Computed values

## InGaZnO4 quenched into the amorphous state at 270 K ps⁻¹, O atom (of a hydroxyl; neighbours Ga at 2.00 Å (which has 4 O), Zn at 2.04 Å (4 O), Zn at 2.10 Å (4 O); H at 0.983 Å; 0.98 Å from the defect) at interstitial H (charge +1; as a hydroxyl; nearest metals Ga at 2.4 Å, Zn at 2.4 Å, Zn at 2.6 Å, Zn at 2.9 Å and Zn at 3.2 Å), broadened by 1 eV, energy scale aligned to the experimental peak of ZnO
r2SCAN with a full core hole results
remark: such values missed their lab check; a learned potential made the glass
onset energy of the oxygen K-edge NEXAFS spectrum at the 0.25 Mb level: 534.27 eV
O K-edge XAS centroid (528–548 eV): 539.45 eV
energy position E_max of the only O K-edge XAS maximum: 536.9 eV